Computed values

r2SCAN meta-GGA gives Ge7Si25 (space group P1, triclinic) (remark: without LO-TO splitting) a top optical phonon of 506 cm⁻¹.